Calculated properties

Formula; Case; Functional; Remark; Result
bare TiN(100); "reaction [C4H10N]* + Mo(CO)6 → [C4H10N]Mo(CO)5* + CO at a full inhibitor layer of butylamine (bound by BuNH2 → C4H10N* + ½ H2; 5.6 per nm²), less one molecule per cell,, 1.78 nm² cell, gas at 10 Pa"; transition-state theory on optB88-vdW//r2SCAN+rVV10; "not checked against measurements; from a constrained structure, not a true saddle; with estimated vibrations"; "Arrhenius activation energy of the surface reaction starting from the adsorbed state at 250 °C 1.78 eV; log10 of the first-order rate constant for reaction of the adsorbed species, in s⁻¹, at 250 °C -4.0; log10 of the reverse rate constant in s⁻¹ at 250 °C 3.7; log10 of the probability of reaction per gas-surface collision at 250 °C -18.4"
a-HfO2 with a surface OH coverage of 6.7 per nm²; "reaction C6H4N3* + H2O → benzotriazole + OH* at a full inhibitor layer of benzotriazole (bound by benzotriazole + OH* → C6H4N3* + H2O; 4.2 per nm²), 1.19 nm² cell, gas at 10 Pa"; transition-state theory on r2SCAN+rVV10; "this method missed its lab check on layers' densities and losses; one patch of a glass that a learned potential made"; "Arrhenius activation energy of the surface reaction starting from the adsorbed state at 250 °C 0.20 eV; log10 of the forward prefactor in s⁻¹ at 250 °C, with the adsorbed state as the initial state 12.4; log10 of the first-order rate constant for reaction of the adsorbed species, in s⁻¹, at 250 °C 10.4; Arrhenius activation energy for product desorption into the gas phase at 250 °C 0.96 eV; log10(A_des / s⁻¹) for the gaseous product at 250 °C 18.7; decadic logarithm of the rate constant for release of the gaseous product from the surface in s⁻¹ at 250 °C 9.5"
bare (110) face of tungsten; "reaction [C8H17S]* + HfCp(NMe2)3 → NMe2* + [C8H17S]Hf(C5H5)(NMe2)2 (HfCp(NMe2)3 = (cyclopentadienyl)tris(dimethylamido)hafnium) at a full inhibitor layer of 1-octanethiol (bound by OctSH → C8H17S* + ½ H2; 6.1 per nm²), 1.48 nm² cell, gas at 10 Pa"; transition-state theory on r2SCAN+rVV10; "not checked against measurements; an inhibitor lifts off the surface, over an unknown barrier; from a constrained structure, not a true saddle; with estimated vibrations"; "Arrhenius activation energy of the surface reaction starting from the adsorbed state at 250 °C 9.94 eV; log10 of the forward prefactor in s⁻¹ at 250 °C, with the adsorbed state as the initial state 8.2; log10 of the first-order rate constant for reaction of the adsorbed species, in s⁻¹, at 250 °C -87.5; log10 of the probability of reaction per gas-surface collision at 250 °C -102.9"
a-SiO2 (4.1 OH/nm²) bearing O-Co(C5H5)* formed by O-H* + Cp2Co → O-Co(C5H5)* + CpH; reaction Co(C5H5)* + H2 → CoH* + CpH, 1.45 nm² cell, gas at 10 Pa; transition-state theory on HSE06-D3(BJ)//r2SCAN+rVV10; "not checked against measurements; a spin crossing wasn't calculated; one patch of a glass that a learned potential made; the precursor's own reaction is doubtful; the slab has a lower form"; "Arrhenius activation energy of the surface reaction starting from the adsorbed state at 250 °C 0.89 eV; log10 of the first-order rate constant for reaction of the adsorbed species, in s⁻¹, at 250 °C 3.5; log10 of the reverse rate constant in s⁻¹ at 250 °C 10.4; log10(forward TOF / s⁻¹) at 250 °C, without the back reaction -8.1"
bare (0001) face of ruthenium; "reaction Hf(NMe2)4 → C8H23HfN4* + H* (by C-H scission; Hf(NMe2)4 = tetrakis(dimethylamido)hafnium) at a full inhibitor layer of (dimethylamino)dimethyl(octyl)silane (bound by SiMe2(nOct)(NMe2) → SiC12H28N* + ½ H2; 1.9 per nm²), less one molecule per cell,, 1.57 nm² cell, gas at 10 Pa"; transition-state theory on rev-vdW-DF2//r2SCAN+rVV10; "not checked against measurements; an unconfirmed saddle; the inhibitors move aside, over an unknown barrier; the reference layer relaxed to a lower form; with estimated vibrations"; "Arrhenius activation energy of the surface reaction starting from the adsorbed state at 250 °C 0.52 eV; log10 of the first-order rate constant for reaction of the adsorbed species, in s⁻¹, at 250 °C 3.6; log10 of the reverse rate constant in s⁻¹ at 250 °C 9.3; log10 of the probability of reaction per gas-surface collision at 250 °C -6.6"